Task: estimate the HSE06 result for the (001) surface of MgYGe (I4/mmm) (7.6 Å film) (remark: doubtful: it includes the strain energy of another functional's geometry).
Answer: surface energy γ 0.91 J m⁻²

Q: What does r2SCAN give for S-site I (next to 2 Cu and 2 Zr) in a sheet of Cu₂ZrS₃ (1/18 substitution)?
A: The unit cell dimension a is 3.648 Å, the b lattice parameter is 11.05 Å, the geometric thickness (center to center of the outermost atoms) is 3.555 Å, the ⟨d⟩ from the doped site to its 4 NNs is 2.861 Å and the per-atom area change ΔA/A_0 is 0.404 %.

Task: estimate the PBEsol result for hexagonal FeGe (P6/mmm).
Answer: D(E) averaged from about 0.2 eV below to about 0.2 eV above E_F 0.772 states/eV per atom, spin polarization around the Fermi energy -56.05 % and max. atomic spin moment m_s 1.371 μ_B
When it is measured, the ordered moment is 1.67 μB (hexagonal, for Fe, 4.2 K).

Task: estimate the r2SCAN+SOC result for Pd2ZnIn (P4/mmm).
Answer: D(E) averaged from about 0.4 eV below to about 0.4 eV above E_F 0.368 states/eV per atom

Q: What does HSEsol give for GdLa2O3 (P-3m1)?
A: The D(E) averaged from about 0.2 eV below to about 0.2 eV above E_F is 0.382 states/eV per atom, the spin polarization around the Fermi energy is -1.00 % and the max. atomic spin moment m_s is 6.989 μ_B.

Q: What does r2SCAN give for the (010) facet of Ca₂HfPbO₆ (P2₁/c) (t_film = 5.8 Å)?
A: The surface energy γ is 1.23 J m⁻².

Q: What does r2SCAN give for the (100) facet of Y₃PSb₂ (I4/mmm) (t_film = 8.4 Å)?
A: The D(E) averaged from about 0.2 eV below to about 0.2 eV above E_F is 0.196 states/eV per atom.

Q: What does PET-OMAD-S (machine-learned potential) give for Pb₂CdSnSe₄ (R3m)?
A: The wavenumber of the lowest-lying optical phonon at the Brillouin zone centre (negative if imaginary) is 42.66 cm-1.